Computed values

r2SCAN+rVV10 predicts that amorphous Ge42Ga23Se35 (remark: a learned potential made the glass) has a density ρ of 5.014 g/cc, a Young modulus of 58.9 GPa, an average number of nearest neighbors per atom of 3.54, an average bond distance of 2.473 Å and a ΔEf of -0.207 eV/atom.